Mg2Al2S2Se3 in P-3m1, atomically thin sheet, 2 monolayers by HISS -> theoretical direct gap Eg,dir 2.962 eV